thermal ALD of molybdenum films on Mo(110) from MoO2F2, with HCOOH as the second reactant, doses: 10 Pa for 2 s then 100 Pa for 10 s, with 5 s purges | a mean-field microkinetic model on rev-vdW-DF2 (worse than guessing on published processes) (remark: this model missed its lab check; saturation is unsure, as dense layers rebuild the surface; self-limited growth, with solid C favoured; not yet steady; may be a numerical spike) | net areal density of Mo atoms added per cycle at 100 °C 0.21 atoms/nm²